Computed values

| formula | symmetry | case | method | remark | log10 of the solubility in P atoms per host atom (100 °C) | log10 of the solubility in P atoms per host atom (400 °C) | log10 of the solubility in P atoms per host atom (800 °C) |
|---|---|---|---|---|---|---|---|
| Ir (iridium) | Fm3̄m | phosphorus at an interstitial site, in equilibrium with P2 at 1 bar, compound phases excluded | PBEsol on rescaled r2SCAN geometries | not checked against measurements; the small cell strains the interstitial, raising its energy | -37.7 | -23.2 | -16.5 |
| TiAl (titanium monoaluminide) | P4/mmm | phosphorus at an interstitial site, PH₃/H₂ atmosphere at 1 bar per gas, in the absence of compound formation | RPBE on rescaled r2SCAN geometries | not checked against measurements; run without spin, though r2SCAN would give the crystal moments | -12.4 | -6.8 | -4.1 |
| TiSi₂ (titanium disilicide) | Fddd | phosphorus at an interstitial site, P pushes one Si aside and takes its lattice position, P2 atmosphere at 1 bar, barring compound formation | DFT-r2SCAN | not checked against measurements; a lower, broken-up form of the interstitial isn't counted | -21.4 | -13.6 | -10.0 |
| W | Im-3m | P trapped at a vacancy, vacancies in equilibrium, under 1 bar of P2, if no compound forms | RPBE on rescaled r2SCAN geometries | not checked against measurements | -12.9 | -8.8 | -6.8 |
| NiAl | Pm-3m | interstitial P, under 1 bar of P2, if no compound forms | RPBE on rescaled r2SCAN geometries | not checked against measurements | -45.5 | -26.9 | -18.3 |
| RuAl (ruthenium monoaluminide) | Pm3̄m | phosphorus at an interstitial site, in equilibrium with P2 at 1 bar, compound phases excluded | DFT-r2SCAN | not checked against measurements | -30.3 | -19.0 | -13.8 |
| Cu (copper) | Fm3̄m | phosphorus at an interstitial site, PH₃/H₂ atmosphere at 1 bar per gas, in the absence of compound formation | RPBE on rescaled r2SCAN geometries | not checked against measurements | -28.2 | -14.8 | -8.5 |
| Mo (molybdenum) | Im3̄m | phosphorus at an interstitial site, PH₃/H₂ atmosphere at 1 bar per gas, in the absence of compound formation | PBEsol on rescaled r2SCAN geometries | not checked against measurements | -48.8 | -26.7 | -16.3 |